r²SCAN + Landauer transport predicts that the (20-25)[1-210] symmetric tilt grain boundary in hcp Ru (remark: this method missed its lab check; may not be converged) has a specific resistance of 0.455 fΩ m², a mean electron reflection probability of 44.4 % and a ballistic Landauer conductance per unit area of 0.9752 ×10¹⁵ S/m².
PBEsol + Landauer transport gives the C54 TiSi2(001) / 7 atomic planes of N-terminated rock-salt TiN(111) / C54 TiSi2(001) junction (lowest layer first, 2D unit cells matched 3:7:3, largest strain 3%, 18° then 18° between close-packed rows of neighboring crystals, shortest axis a, longest axis c) (remark: the same calculation in r2SCAN missed its lab check on sharp joins of pure metals; an idealized interface) a specific resistance of 2.85 fΩ m², a mean electron reflection probability of 60.7 % and a ballistic Landauer conductance per unit area of 0.2129 ×10¹⁵ S/m².
PBEsol + Landauer transport gives the Σ5 (001) twist grain boundary in fcc Ir (remark: the same calculation in r2SCAN missed its lab check) a specific resistance of 0.599 fΩ m², a mean electron reflection probability of 55.0 % and a ballistic Landauer conductance per unit area of 0.9178 ×10¹⁵ S/m².
PBEsol + Landauer transport predicts that the bcc W(110) / C11b MoSi2(110) junction (bottom layer named first, 10:4 surface-cell coincidence, residual strain ≤ 0.6%, close-packed rows at 4° to those of the preceding crystal) (remark: the same calculation in r2SCAN missed its lab check on sharp joins of pure metals; an idealized interface; sensitive to the cell, as the crystal has few channels) has a specific resistance of 10.8 fΩ m², a mean probability of electron backscattering into the lower W for incidence from that side of 92.7 %, an average reflection probability of electrons arriving from the overlying MoSi2 of 46.5 % and a ballistic Landauer conductance per unit area of 0.06437 ×10¹⁵ S/m².
r²SCAN + Landauer transport predicts that the rock-salt TiC(001) / bcc Mo(110) junction (bottom layer named first, 5:7 surface-cell coincidence, residual strain ≤ 1.5%, close-packed rows at 9° to those of the preceding crystal) (remark: this method missed its lab check on sharp joins of pure metals; an idealized interface) has a specific resistance of 6.64 fΩ m², a mean probability of reflection for electrons arriving from the underlying TiC of 61.4 %, a mean reflection coefficient for electrons arriving from the top Mo layer of 90.3 % and a ballistic Landauer conductance per unit area of 0.1143 ×10¹⁵ S/m².
PBEsol+SOC + Landauer transport predicts that the Ta-terminated rock-salt TaN(111) / hcp Ru(0001) junction (bottom layer named first, 3:4 surface-cell coincidence, residual strain ≤ 0.2%, close-packed rows at 30° to those of the preceding crystal) (remark: the same calculation in r2SCAN missed its lab check on sharp joins of pure metals; an idealized interface) has a specific resistance of 0.914 fΩ m², a mean probability of reflection for electrons arriving from the underlying TaN of 58.7 %, a mean reflection coefficient for electrons arriving from the top Ru layer of 60.3 % and a ballistic Landauer conductance per unit area of 0.6513 ×10¹⁵ S/m².
PBEsol + Landauer transport predicts that the C54 TiSi2(001) / 4 atomic planes of Mo2N (fcc metal with ordered N in half of its octahedral holes)(001) / C54 TiSi2(001) junction (lowest layer first, 2D unit cells matched 7:8:7, largest strain 2%, 14° then 14° between close-packed rows of neighboring crystals, shortest axis a, longest axis c) (remark: the same calculation in r2SCAN missed its lab check on sharp joins of pure metals; an idealized interface) has a specific resistance of 4.09 fΩ m², a mean electron reflection probability of 68.5 % and a ballistic Landauer conductance per unit area of 0.1674 ×10¹⁵ S/m².
LAK + Landauer transport predicts that the antiphase boundary on (1 0 0) with displacement vector 1/3[0 0 1] in C11b WSi2 (remark: the same calculation in r2SCAN missed its lab check on pure metals' clean boundaries; sensitive to the cell, as the crystal has few channels) has a specific resistance of 8.00 fΩ m², a mean electron reflection probability of 50.3 % and a ballistic Landauer conductance per unit area of 0.06285 ×10¹⁵ S/m².
LAK + Landauer transport gives the (102) symmetric tilt boundary with tilt axis [010] in C11b MoSi2 (remark: the same calculation in r2SCAN missed its lab check on pure metals' clean boundaries; a lower structure may exist; sensitive to the cell, as the crystal has few channels) a specific resistance of 14.9 fΩ m², a mean electron reflection probability of 64.2 % and a ballistic Landauer conductance per unit area of 0.04296 ×10¹⁵ S/m².
LAK + Landauer transport gives Cu (fcc) GB Σ9 (111)/(-1-15) (asymmetric tilt about [1-10]) (remark: the same calculation in r2SCAN missed its lab check; a lower structure may exist) a specific resistance of 0.146 fΩ m², a mean reflection coefficient for electrons arriving from the (111) grain of 13.7 %, a mean reflection coefficient for electrons arriving from the (-1-15) grain of 14.5 % and a ballistic Landauer conductance per unit area of 0.9635 ×10¹⁵ S/m².
r²SCAN + Landauer transport gives the C54 TiSi2(001) / Si-terminated fluorite NiSi2(111) junction (layers listed bottom to top, 7:12 surface-cell match, strain up to 2.5%, close-packed rows of each crystal rotated 18° from those of the previous one, a < b < c setting) (remark: this method missed its lab check on sharp joins of pure metals; an idealized interface) a specific resistance of 2.79 fΩ m², a mean probability of reflection for electrons arriving from the underlying TiSi2 of 56.7 %, an average reflection probability of electrons arriving from the overlying NiSi2 of 65.8 % and a ballistic Landauer conductance per unit area of 0.2194 ×10¹⁵ S/m².
PBEsol + Landauer transport gives the fcc Cu(111) / AlNi-terminated Cmmm Ni5Al3(001) junction (bottom layer first, 14 lower to 3 upper surface cells, strain at most 2.5%, close-packed rows parallel) (remark: the same calculation in r2SCAN missed its lab check on sharp joins of pure metals; an idealized interface) a specific resistance of 1.47 fΩ m², a mean probability of electron backscattering into the lower Cu for incidence from that side of 67.1 %, an average reflection probability of electrons arriving from the overlying Ni5Al3 of 41.0 % and a ballistic Landauer conductance per unit area of 0.3686 ×10¹⁵ S/m².
r²SCAN + Landauer transport predicts that the asymmetric 61.9° grain boundary (1 -5 5)/(-7 -1 1) (Σ17) in L12 Ni3Si (remark: this method missed its lab check on pure metals' clean boundaries; a form of nearly equal energy has another resistance; its electronic or magnetic state is unsure) has a specific resistance of 11.5 fΩ m², a mean reflection coefficient for electrons arriving from the (1 -5 5) grain of 78.7 %, a mean reflection coefficient for electrons arriving from the (-7 -1 1) grain of 77.0 % and a ballistic Landauer conductance per unit area of 0.06775 ×10¹⁵ S/m².
PBEsol+SOC + Landauer transport gives the asymmetric 48.9° grain boundary (1 -4 0)/(-10 -2 7) (Σ51) in CsCl-type OsAl (remark: the same calculation in r2SCAN missed its lab check on pure metals' clean boundaries; a lower structure may exist) a specific resistance of 1.75 fΩ m², a mean reflection coefficient for electrons arriving from the (1 -4 0) grain of 67.9 %, a mean reflection coefficient for electrons arriving from the (-10 -2 7) grain of 68.7 % and a ballistic Landauer conductance per unit area of 0.3899 ×10¹⁵ S/m².
r²SCAN + Landauer transport predicts that the bcc Mo(110) / CrB-type ZrAl(001) junction (bottom layer named first, 14:5 surface-cell coincidence, residual strain ≤ 2.1%, close-packed rows at 7° to those of the preceding crystal) (remark: this method missed its lab check on sharp joins of pure metals; an idealized interface; it has moments that may be an artifact; a lower structure may exist) has a specific resistance of 2.28 fΩ m², a mean probability of electron backscattering into the lower Mo for incidence from that side of 78.3 %, an average reflection probability of electrons arriving from the overlying ZrAl of 41.6 % and a ballistic Landauer conductance per unit area of 0.2623 ×10¹⁵ S/m².
LAK + Landauer transport predicts that the fcc Cu(111) / bcc Mo(110) junction (bottom layer named first, 11:9 surface-cell coincidence, residual strain ≤ 1%, close-packed rows at 5° to those of the preceding crystal) (remark: the same calculation in r2SCAN missed its lab check; an idealized interface) has a specific resistance of 1.48 fΩ m², a mean probability of electron backscattering into the lower Cu for incidence from that side of 62.1 %, a mean reflection coefficient for electrons arriving from the top Mo layer of 62.9 % and a ballistic Landauer conductance per unit area of 0.4210 ×10¹⁵ S/m².
LAK + Landauer transport predicts that the CsCl-type RuAl(110)/7.9 S atoms per nm²/CsCl-type RuAl(110) junction (bottom-up layer sequence, 0° between close-packed rows) (remark: the same calculation in r2SCAN missed its lab check on sharp joins of pure metals; an idealized interface) has a specific resistance of 3.11 fΩ m², a mean electron reflection probability of 80.8 % and a ballistic Landauer conductance per unit area of 0.2597 ×10¹⁵ S/m².
LAK + Landauer transport predicts that the Σ9 (552)/(-1-12)[1-10] asymmetric tilt grain boundary in bcc W (remark: the same calculation in r2SCAN missed its lab check) has a specific resistance of 1.97 fΩ m², a mean reflection coefficient for electrons arriving from the (552) grain of 58.5 %, a mean reflection coefficient for electrons arriving from the (-1-12) grain of 59.2 % and a ballistic Landauer conductance per unit area of 0.2985 ×10¹⁵ S/m².
r²SCAN + Landauer transport gives the bcc Mo(001)/O/bcc Mo(001) junction with 15.1 O atoms per nm² (bottom-up layer sequence, 0° between close-packed rows) (remark: this method missed its lab check on sharp joins of pure metals; an idealized interface; it has moments that may be an artifact; a lower structure may exist) a specific resistance of 2.32 fΩ m², a mean electron reflection probability of 74.3 % and a ballistic Landauer conductance per unit area of 0.3198 ×10¹⁵ S/m².
r²SCAN + Landauer transport gives the Rh-rich antiphase boundary on (1 0 0) with displacement vector 1/2[1 -1 1] in CsCl-type RhAl (remark: this method missed its lab check on pure metals' clean boundaries) a specific resistance of 5.34 fΩ m², a mean electron reflection probability of 71.5 % and a ballistic Landauer conductance per unit area of 0.1339 ×10¹⁵ S/m².
r²SCAN + Landauer transport predicts that the (30-31) twin boundary in WC-type WC (remark: this method missed its lab check on pure metals' clean boundaries) has a specific resistance of 20.2 fΩ m², a mean electron reflection probability of 84.6 % and a ballistic Landauer conductance per unit area of 0.04192 ×10¹⁵ S/m².
r²SCAN + Landauer transport gives the asymmetric 50.1° grain boundary (2 -3 0)/(-2 8 -7) (Σ39) in L12 Al3Sc (remark: this method missed its lab check on pure metals' clean boundaries) a specific resistance of 1.80 fΩ m², a mean reflection coefficient for electrons arriving from the (2 -3 0) grain of 50.8 %, a mean reflection coefficient for electrons arriving from the (-2 8 -7) grain of 50.5 % and a ballistic Landauer conductance per unit area of 0.2808 ×10¹⁵ S/m².
r²SCAN + Landauer transport gives the fcc Al Σ17[001](530) symmetric tilt GB (remark: this method missed its lab check) a specific resistance of 0.408 fΩ m², a mean electron reflection probability of 36.3 % and a ballistic Landauer conductance per unit area of 0.8903 ×10¹⁵ S/m².
r²SCAN + Landauer transport predicts that the fluorite-type CoSi2(111)/Cl (3.3 nm⁻²)/CoSi2(111) junction with both leads Si-terminated (lower layer first, close-packed directions parallel, aligned electrodes) (remark: this method missed its lab check on sharp joins of pure metals; an idealized interface; a lower structure may exist) has a specific resistance of 1.22 fΩ m², a mean electron reflection probability of 50.3 % and a ballistic Landauer conductance per unit area of 0.4111 ×10¹⁵ S/m².